Calculated properties

Q: What does DFT-LDA give for cubic VMnFeAl (#216) (remark: doubtful)?
A: The N(E) within ~0.4 eV of EF is 0.757 states/eV per atom, the spin polarization P close to the Fermi level is -63.55 % and the highest spin magnetic moment among all atomic sites is 0.913 μ_B.

Task: estimate the r2SCAN meta-GGA result for a neutral Ti-on-Cu antisite in Ti2WCu (P4/mmm) (32-atom cell).
Answer: avg. 1NN radial relaxation around the defect (+ outward, − inward) 0.003 Å and maximum host-atom displacement 0.096 Å

Q: What does r2SCAN meta-GGA give for a cubic MgLaZnIn(110) slab (#216) (5.1 Å film)?
A: The mean nearest-neighbour (NN) spacing is 2.934 Å, the distance between the top and bottom atomic planes of the slab is 3.157 Å and the minimum distance between any two atoms is 2.808 Å.

Q: What does DFT (PBEsol) give for a monoclinic NaO₂Br(010) slab (#14) (5.7 Å film)?
A: The IP is 4.6 eV.

Task: estimate the r2SCAN meta-GGA result for Sr substituting for Ba in BaSn3O4 (P-62c) (25% Sr).
Answer: calculated maximum bandgap in the neighbourhood of the Fermi energy 2.187 eV and calculated E_gap (HOMO-LUMO) 2.187 eV

Q: What does v2-sregTM give for a Zr(Ru)⁰ center in cubic ZrRuIrAl (#216) (32-atom cell) (remark: doubtful: the moment doesn't fit the electron count, so bands are partly filled on this k-mesh)?
A: The cell spin magnetic moment is 2.222 μ_B and the highest spin magnetic moment among all atomic sites is 0.833 μ_B.

Q: What does HSE06 hybrid DFT give for an As(P) center in a sheet of P (1 in 48)?
A: The substitution energy E_sub is 0.1 eV.

Task: estimate the HSE06 hybrid DFT result for I substituting for S (next to 1 Hg and 3 Mg) in MgHgZn2S4 (R3m) (1 in 16) (remark: doubtful).
Answer: cell spin magnetic moment 0.259 μ_B and highest spin magnetic moment among all atomic sites 0.021 μ_B

Task: estimate the M05-2X result for Ga substituting for Hg in MgHgZn2Te4 (I-4) (1 in 4).
Answer: highest spin magnetic moment among all atomic sites 0.241 μ_B

Q: What does TASK give for Bi substituting for Se in a sheet of SnSe2 (1 in 24) (remark: doubtful)?
A: The workfunction is 5.8 eV.

Q: What does r2SCAN meta-GGA give for a tetragonal YNi₂B₂C(100) slab (#139) (5.3 Å film)?
A: The mean nearest-neighbour (NN) spacing is 1.824 Å, the distance between the top and bottom atomic planes of the slab is 3.733 Å and the minimum distance between any two atoms is 1.447 Å.

Q: What does r2SCAN meta-GGA give for NaLi4NBr2 (R-3m)?
A: The hole effective mass (harmonic mean over directions) is 1.129 m_e.

Q: What does rev-vdW-DF2 give for monoclinic InGa₅TeSeS₄ (#8)?
A: The V/N is 25 Å3/atom.

Task: estimate the HSEsol result for orthorhombic GaAl₂In₃P₃Sb₃ (#25).
Answer: calculated band gap 0.6 eV

Q: What does r2SCAN meta-GGA give for a rhombohedral FeCo₂Ni(11-20) slab (#160) (6.2 Å film)?
A: The total magnetic moment per atom is 1.9 μB/atom.

Task: estimate the r2SCAN meta-GGA result for tetragonal Ti₃In (#123).
Answer: V/N 18 Å3/atom

Q: What does r2SCAN+SOC give for YGa3Al2 (P-3m1) (remark: doubtful: it includes the strain energy of another functional's geometry)?
A: The ΔHf is -0.3 eV per atom.

Task: estimate the rMS-RPBEl result for a nanosheet of tetragonal OsO₂Cl₂ (#139) (3 layers).
Answer: calculated band gap 0.0 eV

Q: What does DFT (PBEsol) give for a nanosheet of ordered BiSbSe₀.₅S₀.₅Te₂?
A: The mixing energy relative to isostructural BiSbSeTe₂ and BiSbSTe₂ sheets is 2.235 meV/atom.

Q: What does r2SCAN meta-GGA give for the (11-20) surface of BaNi3 (R-3m) (6.1 Å film)?
A: The total magnetic moment per atom is 0.4 μB/atom.

Q: What does DFT-LDA give for a V(Zn)⁰ center in orthorhombic ordered Hg₀.₇₅Zn₀.₂₅S₀.₅Se₀.₅ (#25) (32-atom cell, from the pure elements) (remark: doubtful: it includes the strain energy of another functional's geometry)?
A: The E_form is 3.0 eV.

Q: What does TM give for a V(B)⁰ center in hexagonal Hf₃B₂Bi (#194) (36-atom cell)?
A: The N(E) within ~0.4 eV of EF is 0.373 states/eV per atom.

Task: estimate the DFT (PBEsol) result for tetragonal YNpSb₂ (#123).
Answer: V/N 29 Å3/atom

Task: estimate the r2SCAN meta-GGA result for a neutral Pt vacancy (next to 12 Pt) in Pt7Sb (Fm-3m) (32-atom cell).
Answer: avg. 1NN radial relaxation around the defect (+ outward, − inward) -0.052 Å and maximum host-atom displacement 0.052 Å

Q: What does r2SCAN+SOC give for an In(Ta) center in cubic TaC (1 in 27)?
A: The N(E) within ~0.4 eV of EF is 0.272 states/eV per atom.

Task: estimate the r2SCAN meta-GGA result for a Te(P) center in orthorhombic SrAuP (#47) (25% Te).
Answer: N(E) within ~0.4 eV of EF 0.297 states/eV per atom

Task: estimate the HSE06 hybrid DFT result for cubic HfZrMoIr (#216).
Answer: N(E) within ~0.4 eV of EF 0.669 states/eV per atom

Task: estimate the PET-OMat-S (machine-learned potential) result for monoclinic Sc₂IrNi₂Pt (#12).
Answer: V/N 15 Å3/atom

Q: What does r2SCAN meta-GGA give for orthorhombic Al₅Sb₃Se₃ (#25)?
A: The length of lattice vector a is 4.167 Å, the unit-cell parameter b is 12.47 Å and the unit-cell parameter c is 6.020 Å.

Q: What does r2SCAN meta-GGA give for an Al(Si) center (next to 6 Cr and 4 Si) in tetragonal Cr₃Si₄ (#139) (1 in 20)?
A: The N(E) within ~0.4 eV of EF is 0.344 states/eV per atom.

Q: What does DFT (PBEsol) give for an orthorhombic YSc₄Hf(010) slab (#38) (9.8 Å film)?
A: The surface formation energy is 1.3 J/m2.

Q: What does BEEF-vdW give for tetragonal FeRhAl₂ (#123)?
A: The total magnetic moment per atom is 0.1 μB/atom.